* ferroelectric Pca21-phase Hf0.5Zr0.5O2 with uncompensated V_O (1.56% of O sites), in-plane lattice fixed to the polar phase's (111) plane at +2% biaxial strain, most stable orientation of this phase, one Hf16Zr16O63 special quasirandom structure: r2SCAN+rVV10 mean Bader charge of Hf 2.73 e, mean Bader charge of Zr 2.62 e, mean Bader charge of O -1.36 e